DFT results

Calculations on Ni₂In₃ (P3̄m1) (+0.8% [112̄0] uniaxial strain) with GGA-PBEsol yield a lowest Γ-point phonon frequency excluding acoustic modes (imaginary reported as negative) of 110.2 cm⁻¹. Calculations on PdNiF₆ (R3̄) (strained +1.5% in shear between [0001] and [112̄0]) with r²SCAN yield a lowest Γ-point phonon frequency excluding acoustic modes (imaginary reported as negative) of 161.2 cm⁻¹. Calculations on CaWO4 (I41/a) (+1% uniaxial strain along [001]) with r²SCAN yield a lowest Γ-point phonon frequency excluding acoustic modes (imaginary reported as negative) of 82.75 cm⁻¹, an average electronic part of the relative permittivity of 3.587, a direction-averaged n(0) of 1.894 and a birefringence (n_e − n_o) of 0.013. Experimentally, unstrained CaWO4 (scheelite, I41/a) has an electronic permittivity of 3.65 (in the basal plane) and a size of the birefringence of 0.016 (at 589 nm, natural). Experimentally, unstrained CaWO4 (tetragonal, I41/a) has a refractive index of 1.92 (anisotropic). Calculations on Mg2La (Fd-3m) with SevenNet-l3i5 (machine-learned potential) yield a lowest Γ-point phonon frequency excluding acoustic modes (imaginary reported as negative) of 20.04 cm⁻¹.